Simulation summary

r²SCAN+rVV10 run on AgPS4 (P-1) finished: calculated band gap E_g = 0.6 eV
r2SCAN run on Sc2Pt2Al3Si (Cm) finished: density of states at the Fermi level = 0.24 per eV per atom
r2SCAN run on Sc3ZrFe8 (R3m) finished: resistivity × MFP, worst axis = 25.8 ×10⁻¹⁶ Ω m², spin polarization P of the electric current = 59 %
r2SCAN run on Sc11Mg9Rh4 (Cmmm) finished: magnetization = 0.020 T, spin polarization P at the Fermi energy = -1 %
r²SCAN+rVV10 run on BaMgSe2 (Pnma) finished: electron effective mass along b = 0.41 m_0, electron effective mass m_e* along the c direction = 0.48 m_0, electron effective mass along a = 0.58 m_0
r²SCAN+rVV10 run on K7TaAs4 (Pmn21) finished: E above hull = 0.0 meV/atom, energy of cohesion = 2.88 eV atom⁻¹, mass density = 3.31 g cm⁻³, formation energy with SOC = -0.628 eV atom⁻¹
r2SCAN run on MgNbB4 (Immm) finished: reflectance at 450 nm = 44 %, reflectance at 550 nm = 49 %, reflectance at 633 nm = 50 %, reflectance at 650 nm = 51 %
HSE06 run on YCrTeO6 (P-31c) finished: largest sphere-integrated Cr moment magnitude = 2.45 μB
r2SCAN run on Rh4ZnAl5 (P4/mmm) finished: resistivity × MFP, worst axis = 17.1 ×10⁻¹⁶ Ω m²
r²SCAN+rVV10 run on Ni3MnTe8 (C2/m) finished: Mn-projected spin moment magnitude from a calculation with spin-orbit coupling = 3.48 μB
r²SCAN+U run on Sr2CoTcO6 (P-1) finished: largest magnetic moment from the spin density integrated over an atomic sphere = 2.62 μB
r2SCAN run on Y3Ni6Si2 (Im-3m) finished: mean Bader effective charge Q_B of Y = 1.52 e, mean Bader effective charge Q_B of Ni = -0.56 e, mean Bader effective charge Q_B of Si = -0.49 e
HSE06 run on NaAgGaF6 (P42nm) finished: calculated band gap E_g = 2.5 eV
r2SCAN run on Sr2Pt4ZnGa3 (P-4m2) finished: absolute value of eQV_zz/h at the zinc nucleus = 7.81 MHz, maximum zinc nuclear quadrupole resonance (NQR) frequency = 2.34 MHz
r²SCAN+rVV10 shifted to the HSE06 gap run on K2CoS2 (Ibam) finished: refractive index along the a axis at 589 nm = 1.91, RI at 589 nm (along b) = 1.91, refractive index along the c axis at 589 nm = 2.10
r²SCAN+U shifted to the HSE06 gap run on Ba2Nb3WO12 (R-3m) finished: n(0) = 2.26, ε_∞ = 5.11, refractive index n (λ = 589 nm) = 2.39, optical birefringence (λ → ∞) = 0.029, 589 nm birefringence = 0.077, direct absorption edge (α = 1 μm⁻¹) = 1.59 eV